Simulation summary

gas-phase dissociative ionization e⁻ + ScCl2(OtBu) → ScCl(OtBu) + Cl⁺ + 2 e⁻ / PBE0-D3(BJ)//ωB97X-D3(BJ) (remark: not checked against measurements) / thermochemical threshold Eth(0 K) 18.18 eV
AlGaSb2 (P-4m2, tetragonal), Zr dopant on a Ga site, ordered structure, atoms exchanged with the bulk elements / rev-vdW-DF2 with HSE06 band edges (remark: not checked against measurements) / defect formation energy E^f for a mid-gap Fermi level 1.25 eV / preferred defect charge q with the electron chemical potential at mid-gap 1 e
SiHCl3 adsorbed on Co/Si-terminated CoSi(100) precovered with 0.6 iPr-dad per nm², 1.56 nm² cell, iPr-dad: 1,4-diisopropyl-1,4-diazabutadiene / rev-vdW-DF2 / net QTAIM charge on the adsorbate -0.38 e / adsorbate-induced work function change 0.44 eV / highest harmonic wavenumber of the adsorbate 1876 cm^-1
single F-for-O substitution in an amorphous oxide with cation composition In:Ga:Zn = 1:4:1, first shell of the O site before the defect is introduced: Ga at 1.82 Å, Zn at 1.96 Å, In at 2.08 Å / hybrid DFT (HSE06) (remark: a learned potential made the glass; not checked against measurements; one site in one model) / Fermi level, counted upwards from the conduction band minimum, at which the ion takes two electrons and parts into a neutral O vacancy and a distant ion (charge +1) 0.00 eV
protonolysis reaction TaFI4(g) + HF(g) → TaF2I3(g) + HI(g) / ωB97M-V//ωB97X-D3(BJ) / κ_Eckart (highest TS, 100 °C) 1.3 / κ_Eckart (highest TS, 200 °C) 1.2 / κ_Eckart (highest TS, 300 °C) 1.1 / κ_Eckart (highest TS, 400 °C) 1.1
the reaction SiIOCH3* → CH3O* + SiI* on Si-terminated ZrSi2(021) (axes c < a < b) / harmonic transition-state theory on rev-vdW-DF2 (remark: this method missed its lab check on barriers) / log10 kf(200 °C) in s⁻¹ 6.3 / log10 kf(300 °C) in s⁻¹ 7.3 / log10 kf(400 °C) in s⁻¹ 8.0 / log10 of the reverse rate constant in s⁻¹ at 300 °C, per site at unit coverages 0.7
adsorbed Co monomer on ML 1T-HfSe2 / transition-state theory on PBEsol with r2SCAN+rVV10's prefactor (remark: the same calculation in r2SCAN+rVV10 missed its lab check on barriers; functionals disagree on its spin) / jump rate per path along the easiest diffusion direction at 25 °C 5.1e-06 s⁻¹ / jump rate per path along the easiest diffusion direction at 100 °C 0.021 s⁻¹ / jump rate per path along the easiest diffusion direction at 250 °C 270 s⁻¹ / jump rate per path along the easiest diffusion direction at 400 °C 52000 s⁻¹
amorphous Al2O3 on amorphous InGaZn4O7, Al atom (bonded to 4 O at 1.74 to 1.89 Å; 2.6 Å from the defect's centre; 2.2 Å into the amorphous Al2O3 from the interface) at interstitial O (charge 0; 1.4 Å into the amorphous Al2O3 from the interface) in a stack / PBEsol ΔSCF on HSE06 geometries (remark: atoms' shifts narrowly missed their lab check; one small model of the interface; includes a wider rearrangement of the stack; atoms move off their sites; the frozen core made Al's shifts 12% off in test molecules) / EB(Al 2p, with defect) − EB(Al 2p, same atom without defect) -0.02 eV / contribution of initial-state effects to the aluminum 2p XPS shift compared with the same atom without the defect -0.02 eV / core-hole screening contribution to the Al 2p shift with respect to the same atom in the absence of the defect 0.00 eV